Within r2SCAN, a Zn atom (bonded to 4 O; 3.72 Å from the defect) at interstitial H (charge -1; as H on metal; nearest metals Zn at 1.6 Å, Zn at 1.7 Å, In at 2.3 Å, Ga at 3.3 Å and Zn at 3.5 Å) in amorphous InGaZnO4 of low density (5.53 g/cm³) (remark: such values missed their lab check; a learned potential made the glass; usually not the lowest form at this charge) is found to have a quadrupole coupling C_Q of ⁶⁷Zn of 29.3 MHz and a field-gradient asymmetry η of 0.76.